Computed values

Within HSE06, Ag3PtAu4Al8 (space group P1, #1) (remark: doubtful: the cell and its end members may not have kept one structure) is found to have a ΔE_mix vs. P-1 AgAuAl2 and P-1 PtAuAl2 of 2.689 meV per atom.